Computed values

| formula | symmetry | functional | calculated band-gap energy [eV] |
|---|---|---|---|
| thallium nickel neptunium selenide (TlNiNpSe₃) | P2₁/m | HSE06 hybrid DFT | 0.00 |